In2GaAl2P5 (No. 8) / PET-MAD-S 1.6 (machine-learned potential) / shear modulus (Hill average): 39.67 GPa / Young's modulus (Hill average): 100.7 GPa / Poisson's ratio (Hill average): 0.269 / Vickers hardness (empirical estimate): 5.991 GPa / longitudinal speed of sound in a polycrystal: 5.774 km/s / transverse speed of sound in a polycrystal: 3.244 km/s